First-principles data

r²SCAN predicts that the (201) surface plane of tetragonal TiNi6Cu [No. 123] has a specific surface energy of 2.21 J/m2. r2SCAN+rVV10 gives trigonal Sr2MgH6 [No. 147] (temperature: 300) a κ_L along the highest-κ direction at 300 K (r2SCAN, BTE) of 8.03 W/m·K, a directionally averaged lattice thermal conductivity κ_l at 300 K for a monoisotopic composition (Peierls–Boltzmann equation, r2SCAN) of 6.08 W/m·K, a 4ph scattering rate Γ_4ph normalised by the total rate for heat-carrying modes at 300 K (BTE with r2SCAN force constants) of 10.4 %, a Λ_50 at 300 K (phonon BTE, r2SCAN) of 34.1 nm, a κ_lat along the a axis at 300 K from the phonon Boltzmann equation in r2SCAN of 5.02 W/m·K and a BTE-calculated b-direction phonon thermal conductivity κ_ph at 300 K in r2SCAN of 5.02 W/m·K. r²SCAN predicts that monoclinic Rb2Zn2O3 [No. 12] has an electronic contribution to the dielectric constant from r2SCAN of 3.51. r²SCAN gives rhombohedral Ti5C4N [No. 166] a rigidity modulus of 206 GPa and an E-modulus of 492 GPa. r²SCAN gives the (321) surface of A15 Zr3Au [Pm-3n] a specific surface energy of 1.91 J/m2. r²SCAN predicts that tetragonal MnCuAl2 [No. 123] has an intermediate principal plasma energy normalized to the largest of 1, a solar absorptance α_s (flat surface) of 38 %, a visible light transmittance of a film 200 nm thick of 0.00 %, a −Re(ε)/Im(ε) at a wavelength of 555 nm of 0.01, a reflectance (555 nm) of 57 % and a difference in reflectivity between polarization directions at a wavelength of 555 nm of 2 points. Meep, on r2SCAN predicts that monoclinic La2Ru2Si2C [No. 12] has a dense-line contrast of the mask of 95.4 % and a reticle-induced offset in best focus between two pitches of 6.2 nm. r²SCAN predicts that the (11-20) surface of MgCd4O5 [P3m1] has a VBM depth below vacuum of 5.76 eV.